Simulation summary

* copper palladium oxide (CuPd7O12) (P2/m, #10), (101) surface: DFT (r2SCAN) surface energy 1.02 J/m²
* CaBa4TeO8 (Cmmm, #65): hybrid DFT (HSE06) calculated least direct gap 4.28 eV
* Ir2Ca5ICl (I4/mcm, #140): DFT (r2SCAN) formation energy -0.98 eV per atom
* gadolinium tantalum oxide (GdTaO4) (P2/c, #13): DFT (r2SCAN) density 8.81 g/cm³, energy above competing phases -63 meV/atom, cohesive energy 7.40 eV/atom
* lead bismuth telluride (Pb8Bi9Te9) (Amm2, #38), NSP calculation: r²SCAN+rVV10 formation energy -0.28 eV per atom
* cesium silver telluride (CsAg2Te2) (I4/mmm, #139), (001) surface, slab: large: the study of adsorption in BEEF-vdW (on RPBE's structures) spread of the adsorption energy of HCOO over BEEF-vdW's ensemble 0.38 eV
* Ti4MoN4 (I4/m), face: (0 0 1): DFT (r2SCAN) mean surface energy of the equilibrium shape 1.77 J/m², share of the equilibrium shape on its main form of face 66 %, flatness of the equilibrium shape 1.01, elongation of the equilibrium shape 1, sphericity of the equilibrium shape 0.81, formation energy of a 5 nm particle -1.458 eV per atom
* bismuth aluminum oxide (BiAlO3) (I4/m, #87): r²SCAN+rVV10 density 7.56 g/cm³, energy above competing phases 21 meV/atom, cohesive energy 5.32 eV/atom; vs experiment: BiAlO3 (perovskite, R3c): density 8.201 g/cm³ (from unit-cell volume)
* barium titanium nitride (BaTiN2) (Pbca, #61): DFT (r2SCAN) shear modulus 42 GPa, Young's modulus 110 GPa
* HfGe (Cmcm), (111) surface: DFT (r2SCAN) surface energy 1.11 J/m²
* bismuth indium oxide (Bi2In3O8) (C2/m, #12): DFT (r2SCAN) shear modulus 33 GPa, Young's modulus 90 GPa
* magnesium mercury aluminum selenide (Mg9HgAl4Se16) (C2, #5): DFT (r2SCAN) density 3.82 g/cm³, energy above competing phases 17 meV/atom, cohesive energy 3.59 eV/atom
* hafnium titanium molybdenum carbide (HfTi2Mo3C6) (P6_3/mcm, #193): DFT (r2SCAN) volume 10.5 Å³ per atom
* SiOS3 (P1, #1): r²SCAN+rVV10 formation energy -1.07 eV per atom
* Mg6SbAsN2 (P4/mmm, #123): a search for surface states (r²SCAN+rVV10) (remark: may differ on a face or cut of like energy) calculated semilocal surface band gap 1.24 eV
* Ta11Pd20Hg8 (Cm): r²SCAN+rVV10 volume 17.3 Å³ per atom
* MgHf2Ti3N6 (C2/m): DFT (r2SCAN) magnetic moment 0.00 μB per atom
* D88 Ti5Si3, face: (0 0 1): r²SCAN, with faces that a learned potential relaxed and DFT didn't formation energy of a 5 nm particle, from slabs that a learned potential relaxed and DFT didn't -0.511 eV per atom
* MgAl2Si2O8 (Cmce): DFT (r2SCAN) magnetic moment 0.00 μB per atom
* Sn2Ga14Mg12Se21S14 (P-3, #147): HSE06+D3 volume 21.6 Å³ per atom
* Lu7GeNb7WO32 (P1, #1): DD-RSH-CAM with spin-orbit coupling calculated band gap 3.32 eV
* manganese tantalum fluoride (MnTa2F12) (R-3, #148): optB86b-vdW density 5.01 g/cm³, energy above competing phases -37 meV/atom
* InNb8Hf4Si12Sb8Te4 (Cmmm, #65): r²SCAN+rVV10 formation energy -0.56 eV per atom
* Nd6O7Se2 (P2/m), (101) surface: DFT (r2SCAN) surface energy 0.66 J/m²
* silver aluminum oxide (AgAlO2) (Pna2_1, #33): r²SCAN+rVV10 formation energy -2.12 eV per atom
* indium aluminum oxide (InAlO3) (R3c, #161), interstitial H atom: the study of a defect in DD-RSH-CAM (with r²SCAN's lattice and size correction) interstitial hydrogen's donor level below the conduction-band bottom, by DD-RSH-CAM 0.24 eV, defect's acceptor level by DD-RSH-CAM, above the valence-band top 5.32 eV, defect's deepest level by DD-RSH-CAM, from the nearer band edge 0.24 eV, formation energy of interstitial H⁺ at the valence-band top, from H2 gas, by DD-RSH-CAM -2.72 eV
* LaTeF (P6_3/mmc, #194): r²SCAN+rVV10 shear modulus 42 GPa, Young's modulus 107 GPa
* MgMoO4 (P-1): r²SCAN+rVV10 shear modulus 33 GPa, Young's modulus 86 GPa
* Ba3Ca4H12Cl2 (P-6): DFT (r2SCAN) density 3.27 g/cm³, energy above competing phases 66 meV/atom, cohesive energy 3.09 eV/atom
* Zr3PbB5 (P-6m2): DFT (r2SCAN) shear modulus 101 GPa, Young's modulus 239 GPa
* C3Bi2Se2 (P-3m1, #164): DFT (r2SCAN) volume 22.4 Å³ per atom
* TlBa2TaO6 (R-3), (10-14) surface: DFT (r2SCAN) surface energy 1.10 J/m²